1. WCoPt in Imm2: GGA-PBEsol S-wave velocity of the polycrystalline material 2.754 km/s, θ_D from the mean sound velocity 385.2 K